brownmillerite Sr2In2O5 was studied in r²SCAN, where its crystallographic density Dx equals 5.73 g/cm^3, its E_compound − E_competing phases equals 46 meV per atom and its cohesive energy Ec equals 4.85 eV per atom.
Within ensemble Monte Carlo (on r2SCAN's valleys corrected by HSE06), Mg4ZnO5 (C2/m) is found to have an electron peak velocity v_peak of 2.41 10⁷ cm/s, an electric field to reach 90% of the maximum electron drift velocity of 560 kV/cm, an electron mobility parallel to the electric field (Monte Carlo) of 250 cm² V⁻¹ s⁻¹, an electron ⟨E⟩ at 300 kV/cm of 0.081 eV, an electron v_avg from x = 0 to 50 nm under an applied field of 300 kV/cm of 1.60 10⁷ cm/s and a drift velocity of electrons in an electric field of 300 kV/cm of 1.64 10⁷ cm/s.
Within r²SCAN, the (10-14) surface of La2ZnMnO6 (R-3) is found to have an ionization potential (IP) of 6.0 eV.
strontium aluminum tantalate (P4/mmm) (gap: own, wavelength: 589, thickness: 500) was studied in r2SCAN with independent particles and r2SCAN0's gap, at long wavelengths, where its n(0) (IPA) equals 1.921 and its Δn(ω→0) in the IPA equals 0.052.
Within strained cells' stresses (r2SCAN+rVV10), Cd4BeTe5 (I-4) is found to have a longitudinal elastic constant cl (input to AMSET) of 69 GPa.
Zr4TcZn3 (Im-3m) was studied in G0W0@r2SCAN, where its excited-electron lifetime at 2 eV from one-shot GW equals 7.0 fs, its inelastic mean free path of electrons at 2 eV from one-shot GW equals 2.3 nm, its inelastic mean free path of electrons at 5 eV from one-shot GW equals 0.5 nm, its inelastic lifetime τ of 2 eV holes in the G0W0 approximation equals 4.6 fs and its inelastic scattering length of holes at 2 eV in the G0W0 approximation equals 1.3 nm.
scandium(II) oxide (Pmmn) was studied in r²SCAN, where its crystallographic density Dx equals 3.52 g/cm^3, its E_compound − E_competing phases equals 76 meV per atom, its cohesive energy Ec equals 6.57 eV per atom and its DOS at EF equals 0.21 per eV per atom.
Within HSE06, Li2SbF5 (Cm) is found to have a calculated minimum direct band gap of 6.73 eV and a calculated band gap including spin-orbit coupling of 6.42 eV.